compound	symmetry	case	functional	remark	result
RbCrF6	R-3, No. 148	-	r2SCAN meta-GGA	-	frequency of the lowest Γ-point optical mode (negative values denote imaginary frequencies) -408.2 cm-1
Mg3CdS4	R-3m	-	HSE06 hybrid DFT	doubtful: it includes the strain energy of another functional's geometry	E_f -1.31 eV/atom
HfSi2	P6222	on the lattice of VSi2	DFT (PBEsol)	without LO-TO splitting	top zone-centre optical mode 485 cm-1
Mg4Hg3O7	I4/mmm	-	HSE06 hybrid DFT	-	calculated VBM–CBM gap 0.00 eV
HfNi4Au	F-43m	-	DFT-LDA	-	E_f -0.51 eV/atom
MnAu5	Cmmm, No. 65	-	DFT (PBEsol)	-	vL (polycrystal) 3.424 km s⁻¹; shear sound speed (polycrystalline) 1.327 km s⁻¹; Debye temperature from elastic constants 175.7 K
NiAl4Si	P4/mmm, No. 123	-	HSE06 hybrid DFT	-	atomic volume 16.3 A^3/atom
NaLiGa2Se4	I-4, No. 82	-	DFT (PBEsol)	-	Debye temperature from elastic constants 192.9 K